Computed values

Task: estimate the DFT (r2SCAN) result for TlLu3Sc4O12 (Pm).
Answer: net magnetic moment μ 0.0 μ_B/atom

Task: estimate the r²SCAN+U+rVV10 result for RbNiWCl6 (P222_1).
Answer: density ρ 3.61 g/cm³ and decomposition energy (negative if stable) 70 meV/atom